Simulation summary

Task: estimate the rev-vdW-DF2//r2SCAN+rVV10 result for the reaction OH(surface) + 1/2 F2(g) → F(surface) + 1/2 O2(g) + 1/2 H2(g) on β-Ga₂O₃(010) prehydroxylated to 5.8 terminal and 5.8 bridging OH per nm² and then modified by exchanging 2.9 OH per nm² for F (1.37 nm² surface cell) (remark: not checked against measurements).
Answer: mean reaction energy (from zero up to this coverage) -0.65 eV

Task: estimate the transition-state theory on PBEsol result for an isolated Al adatom at the A-type step (square microfacet) of Ru(0001) (remark: the same calculation in r2SCAN+rVV10 missed its lab check on barriers; the prefactor is assumed, and may be tenfold off).
Answer: rate per path of descending the step by exchange (25 °C) 320 s⁻¹, rate per path of descending the step by exchange (100 °C) 33000 s⁻¹, rate per path of descending the step by exchange (250 °C) 6.8e+06 s⁻¹ and rate per path of descending the step by exchange (400 °C) 1.3e+08 s⁻¹

Task: estimate the DFT (PBEsol) result for the open [11-2] step on the (111) surface of nickel disilicide (fluorite structure, unreconstructed, terrace ending in a whole Si-Ni-Si layer, one layer high, from the vicinal (021) surface with terraces 3.8 Å wide, third lowest-energy edge termination in PBEsol at midway chemical potentials, whose least coordinated atom is Si with 4 neighbours, stoichiometric, for the Ni atom with 5 neighbours within 2.80 Å).
Answer: outward displacement from the bulk site (normal to the vicinal surface) -0.20 Å, mean change in its bond lengths from the bulk -3.2 % and centre of its occupied d states (relative to the Fermi level) -2.56 eV

Q: What does r2SCAN+rVV10 give for a surface Zn atom (bonded to 5 O; 2.5 Å below the adsorbate-free surface's top heavy atom) beside reacted AlMe3 (split into C2H6Al (on O) and CH3 (on Ga)) on InGaZnO₄ (amorphous, 6.9 surface OH per nm²) (adsorption density 0.86 nm⁻²) (remark: one small patch, and a learned potential made the glass; the surface is metastable, as it has a lower form; other products may be lower)?
A: The shortest bond length Zn-O is 1.91 Å and the longest bond length Zn-O is 2.21 Å.

Task: estimate the LDA on r2SCAN+rVV10 geometries result for a Pca2_1 Hf₀.₅Zr₀.₅O₂(001) ferroelectric capacitor with RhAl(110) top and bottom electrodes in short circuit (8 cation planes thick, ordered alloy, CsCl-type RhAl strained to fit the film, abrupt single-domain model, polarization counted from cubic fluorite, polarized from bottom to top, with one O vacancy in the outermost layer at the top interface, one per 79 Å², neutral cell) (remark: not checked against measurements).
Answer: vacancy formation energy (relative to O2 at 0 K, uncorrected) 4.40 eV

Q: What does r2SCAN on r2SCAN+rVV10 geometries give for a Si atom (in Cl2Si; bonded to 2 Cl, and to 2 Si of the surface) of reacted SiCl2 (inserted into a surface Si-Si bond) on Si(100)-(2×1) with the dangling bond of every dimer atom saturated by one H (adsorption density 0.85 nm⁻²) (remark: other products may be lower)?
A: The Bader charge of Si (ground state) is 0.97 e, the Bader charge of Si (with the core hole, counting its charge) is 0.27 e and the adsorbate's gain of Bader electrons with the core hole (which overstates the charge transfer) is 1.09.

Q: What does r2SCAN+rVV10 give for the band of the torsion of OH bonded to Si (mixed with the N-C stretch of CH3 bonded to N; rock of CH3 bonded to C; one mode per cell) at the reacting site after the step O-H* + Hf(NEtMe)4 → O-Hf(NEtMe)3* + HNEtMe on low-cristobalite SiO₂(101) (single-silanol coverage: 4.9 nm⁻²) (cell area 1.6 nm²) (remark: such values missed their lab check in r2SCAN+rVV10; the product may have lower forms)?
A: The harmonic wavenumber is 1000 cm-1.

Q: What does r2SCAN+rVV10 give for antipolar orthorhombic (Pbca) ZrO2 with Y on 3.12% of the cation sites, Ga on 3.12% of the cation sites and compensating vacancies on 1.56% of the O sites (stress-free, one quasi-random Zr30YGaO63 cell) (remark: not checked against measurements)?
A: The energy relative to the polar Pca21 phase is -11.4 meV per formula unit.

Task: estimate the DFT (PBEsol) result for N at the Cu(111)/TaN(0001) coincidence interface with Ta-terminated WC-type TaN (Γ = 1/0.66 atoms/nm², 4:3 interface supercell, twisted by 30°, TaN lattice strained -0.6% and -0.6%) (remark: not checked against measurements; an idealized interface, with no sites tried inside the TaN).
Answer: segregation energy from an interstitial site in bulk Cu (negative if bound) (most stable site) -2.70 eV

Task: estimate the hybrid DFT (HSE06) result for the point defect Oᵢ in m-hafnium dioxide (charge -1, spin 1/2, about C1 symmetry, nucleus: O with 1 O at 2.03 Å and 3 Hf at 2.08 to 2.20 Å, 2.03 Å from the atom with the most spin) (remark: this charge is never the stable one).
Answer: isotropic ¹⁷O hyperfine coupling a -53.1 MHz, axial ¹⁷O hyperfine coupling b (A∥ = a + 2b) -63.8 MHz, quadrupole coupling eQVzz/h of ¹⁷O -3.96 MHz, field-gradient asymmetry η 0.37, net spin on the atom (in its Voronoi cell) 0.376 electrons and net s spin on the atom (in its PAW sphere) 0.009 electrons

Task: estimate the RPBE//rev-vdW-DF2 result for the reaction CHCC(O)CHCCC* → CHCC(O)CHC* + C2* on Ir(211) (remark: not checked against measurements).
Answer: reaction energy (each species adsorbed separately) -0.43 eV

Task: estimate the LDA on r2SCAN+rVV10 geometries result for a free-standing (011) slab of polar orthorhombic (Pca21) ZrO₂ with 8 cation layers (in-plane lattice biaxially strained by -1.5%, c is the polar axis, negative face decorated with H⁺ and positive face with OH⁻, each at 1 per 37 Å²) (remark: not checked against measurements; rough, as the bare film leaves this phase).
Answer: energy change from the bare film (per pair of charges put on the faces, taking up H2O, negative if favorable) -0.980 eV

Q: What does r2SCAN+rVV10 give for HCl on clean Ge(100)-p(2×2) with buckled dimers (coverage 0.78 per nm², reacted: split into Cl (on Ge) and H (on Ge), 1 Cl-H bond opened) (remark: this method missed its lab check; other products may be lower)?
A: The reactive adsorption energy from the gas (negative if exothermic) is -1.96 eV.

Q: What does hybrid DFT (HSE06) give for the point defect I_S in tungstenite (tungsten disulphide) (space group #194) (remark: this method missed its lab check)?
A: The highest stable charge is 1 e.

Task: estimate the r2SCAN+rVV10 result for a hydroxylated bixbyite In₂O₃(111) slab with 3.4 OH_br per nm² plus 4.5 adsorbed HF per nm² (1.78 nm² surface cell) (remark: a rebuilt layer, which a real surface needn't reach).
Answer: mean Bader charge before the modification (surface O bonded to 1 H of the added atoms) -1.25 e, mean Bader charge after the modification (surface O bonded to 1 H of the added atoms) -1.26 e, mean length of the intact back bonds to In before the modification (surface O bonded to 1 H of the added atoms) 2.161 Å and mean length of the intact back bonds to In after the modification (surface O bonded to 1 H of the added atoms) 2.216 Å

Task: estimate the r2SCAN+rVV10 result for a ferroelectric o-phase (Pca21) ZrO₂ (001) layer between two grounded Ta-terminated TaC (111) contacts (8 cation planes thick, rock-salt TaC strained to fit the film, abrupt single-domain model, polarization counted from cubic fluorite, at the interface that the polarization points toward) (remark: not checked against measurements).
Answer: distance from the film's outermost cations to the electrode's first plane 2.63 Å, buckling of the electrode's first plane 0.20 Å, Bader charge of the nearer half of the electrode 1.08 e/nm², mean Bader charge of the film's outermost O -1.34 e and greatest height of the film's O beyond its outermost cations 0.95 Å

Task: estimate the ωB97X-D3(BJ) result for gaseous NF2Cl (name: chlorodifluoroamine).
Answer: Hirshfeld charge on the N atom 0.08 e, Hirshfeld charge on each F atom -0.05 e and Hirshfeld charge on the Cl atom 0.03 e

Task: estimate the harmonic transition-state theory on rev-vdW-DF2 result for dissociation of cyclo[CH₂CHCHCHCHCHCHCH]* into cyclo[CCHCH₂CHCHCHCHCH]* and H* on the Al-terminated (001) slab of θ-CuAl₂ (remark: this method missed its lab check on barriers; the surface itself rearranges).
Answer: log10 of the forward rate constant in s⁻¹ (200 °C) -2.4, log10 of the forward rate constant in s⁻¹ (300 °C) 0.3, log10 of the forward rate constant in s⁻¹ (400 °C) 2.1 and log10 of the backward rate constant in s⁻¹ (300 °C, per site at unit coverages) 2.4

Q: What does scalar-relativistic Hartree-Fock give for an isolated system of one neutral technetium atom and one neutral iridium atom (zero of energy at infinitely separated atoms, lowest electronic state obtained) (remark: not checked against measurements)?
A: The interaction energy (0.8 Å apart) is 678.2 eV, the interaction energy (0.9 Å apart) is 401.2 eV and the interaction energy (1 Å apart) is 240.9 eV.

Task: estimate the PBE0-D3(BJ) result for the gas-phase reaction V(vinyl)Cl3 → VCl3 + vinyl (remark: not checked against measurements).
Answer: bond dissociation enthalpy at 298 K 199.7 kJ/mol and reaction entropy at 298 K and 1 bar 169 J/(mol K)

Q: What does r2SCAN+rVV10 give for P42/nmc-phase ZrO₂ whose cation sites are 6.25% Sc and whose O sites are 1.56% vacant, the vacancies compensating the dopant (epitaxially strained to the (001) plane of the polar phase at 0% biaxial strain, in its own lowest-energy orientation, single Zr₃₀Sc₂O₆₃ SQS)?
A: The effective coordination number of Sc is 5.9, the mean bond length of Sc is 2.133 Å, the effective coordination number of Zr is 6.5, the mean bond length of Zr is 2.150 Å, the effective coordination number of O is 3.3 and the mean bond length of O is 2.149 Å.

Task: estimate the PBEsol ΔSCF on r2SCAN+rVV10 geometries result for an O atom (in O3Ru; bonded to Ru) of the adsorbed product of the step RuO4 → RuO3* + O* on uncovered (111) face of copper (adsorption density 1.14 nm⁻²) (remark: its lab check passed, but had no case like this; the product may have lower forms).
Answer: core-level O 1s binding energy (from the Fermi level, calibrated to one measured line) 529.71 eV

Task: estimate the transition-state theory on rev-vdW-DF2//r2SCAN+rVV10 (no better than guessing on published processes) result for the initial uptake of tricarbonyl(trimethylenemethane)ruthenium after the inhibitor (dimethylamino)trimethylsilane (100 Pa; a layer with a one-molecule gap in each cell wherever it stays) on bare Ru(0001) versus α-cristobalite SiO2(101) with 4.9 Cl per nm² (precursor supplied at 10 Pa) (remark: this method missed its lab check on sticking probabilities; first steps on ideal surfaces, not a film's selectivity; this approach missed its lab check on selectivity; uptake on Ru(0001) may be too high).
Answer: log10 of the uptake rate on Ru(0001) over that on chlorinated cristobalite (150 °C) 21.4, log10 of the uptake rate on Ru(0001) over that on chlorinated cristobalite (250 °C) 17.9 and log10 of the uptake rate on Ru(0001) over that on chlorinated cristobalite (350 °C) 15.5

Q: What does r2SCAN+rVV10//rev-vdW-DF2 give for CO-precovered Rh(111) (7.9 CO per nm²) with adsorbed SiCl (surface cell area 1.01 nm²) (remark: the same calculation in rev-vdW-DF2 missed its lab check on clean surfaces; the slab's lower magnetic state isn't used)?
A: The formation energy (against SiH4(g), HCl(g) and H2(g)) is -2.67 eV and the change in adsorption energy from the clean surface (positive if weaker) is 0.40 eV.

Task: estimate the r2SCAN-D4//ωB97X-D3(BJ) result for the ReCl + Cl⁺ + 2e⁻ channel in the electron ionization of gas-phase ReCl₂ (remark: not checked against measurements; a ground state's spin is unsure).
Answer: thermochemical threshold energy at 0 K 17.80 eV

Task: estimate the optB88-vdW//rev-vdW-DF2 result for CH₃F on Si-terminated Mo₃Si(110) (remark: the same calculation in rev-vdW-DF2 missed its lab check).
Answer: adsorption energy (negative if bound) -0.35 eV and formation energy (against CH4(g), HF(g) and H2(g)) 0.72 eV

Task: estimate the LAK on r2SCAN geometries result for a Zn atom (bonded to 3 O and 1 H; to 4 O without the defect; 1.77 Å from the defect) at an O vacancy holding two H (charge 0; as two H on metals; the missing O was bonded to 2 Ga and 1 Zn; nearest metals Ga at 1.7 Å, Zn at 1.9 Å, Ga at 2.9 Å, Zn at 3.4 Å and Zn at 3.6 Å) in Ga-Zn-O in the amorphous phase (Ga:Zn at. ratio 1:5) (remark: such values missed their lab check; a learned potential made the glass; includes a lasting rearrangement of the glass).
Answer: quadrupole coupling C_Q of ⁶⁷Zn 24.7 MHz

Task: estimate the ωB97M-V//ωB97X-D3(BJ) result for the gas-phase DEA reaction SO₂F + e⁻ → SOF⁻ + O (remark: not checked against measurements).
Answer: thermochemical threshold energy at 0 K 2.25 eV

Q: What does PBEsol + transition-state theory with r2SCAN vibrations give for the point defect V_Re in Al₆Re (space group #63) (remark: the same calculation in r2SCAN missed its lab check on diffusion in compounds; a lower path may exist; may not be converged with the cell's size)?
A: The log10 of the defect's own diffusion coefficient in cm²/s at 300 °C (along b) is -36.7.

Q: What does DFT (PBEsol) give for gamma-molybdenum monocarbide (space group #187) (geometry optimized at the r²SCAN level)?
A: The product ρλ of resistivity and mean free path (constant mean free path, along a) is 15.4 ×10⁻¹⁶ Ω m², the product ρλ of resistivity and mean free path (constant mean free path, along c) is 18.9 ×10⁻¹⁶ Ω m² and the product ρλ of resistivity and mean free path (constant mean free path, from the conductivity's mean over directions) is 16.4 ×10⁻¹⁶ Ω m².

Q: What does DFT (r2SCAN) give for an added N atom (bonded to 4 Hf at 2.09 to 2.33 Å; 4.3 Å into the monoclinic HfO2(010) from the electrode's outer plane) at N on O's site (4.3 Å into the monoclinic HfO2(010) from the electrode's outer plane) in a stack of (010)-oriented monoclinic HfO₂ between two (001)-oriented TiN electrodes (remark: one small model of the interface; the stack has a lower, rebuilt form; includes a wider rearrangement of the stack)?
A: The Bader charge of N (ground state) is -1.78 e and the gain of electrons on the atom with a core hole (in the bands within about 1 eV of the Fermi level) is 0.00.

Task: estimate the r2SCAN+rVV10 result for the 180° polarization domain wall on (11-20) in wurtzite-structure ZnO (armchair polarity-inversion boundary at +5% biaxial strain across the c axis).
Answer: mean bond length of Zn (inside a domain) 2.003 Å, mean bond length of Zn (at the wall) 2.007 Å and mean bond length of Zn (at the moving wall's transition state) 2.018 Å